Crystal, Space group, Case, Functional, Remark, Surface energy σ [J/m²]
InZn3Ca4(100) surface, "I4/mmm, #139", t_film = 13.0 Å, LDA, doubtful: it includes the strain energy of another functional's geometry, 0.98